{"compound": "La5CSe4", "space_group": "#79", "system": "substitutional phosphorus on the selenium site, 1-in-12 replacement", "method": "PET-MAD-S 1.6 (machine-learned potential)", "substitution energy E_sub [eV]": 0.68}
{"compound": "NpI3", "space_group": "#63", "system": "nanosheet, 1L", "method": "r²SCAN+D3(BJ)", "ionization potential (IP) [eV]": 5.53}